Compound, Symmetry, Method, Density of states within about 0.2 eV of the Fermi level [states/eV per atom]
BaZn2P2, I4/mmm, SCAN, 0.021